Calculated properties

Formula  Symmetry  Functional  Remark  Highest optical phonon frequency at Γ [cm^-1]
HgPd7  Fm-3m  PET-MAD-S 1.6 (machine-learned potential)  without LO-TO splitting  213
Sc4AsTe4  C2/m  DFT (PBEsol)  without LO-TO splitting  251